First-principles data

[HSE06 on r2SCAN geometries] amorphous-phase InGaZnO4, Zn atom (bonded to 3 O and 1 H; to 4 O without the defect; 1.74 Å from the defect) at interstitial H (charge -1; as H on metal; nearest metals Ga at 1.7 Å, Zn at 1.7 Å, Ga at 3.0 Å, In at 3.3 Å and Ga at 3.4 Å) (remark: such values missed their lab check; a learned potential made the glass; the structure isn't a minimum in HSE06; usually not the lowest form at this charge): zinc-67 quadrupolar coupling C_Q = -19.5 MHz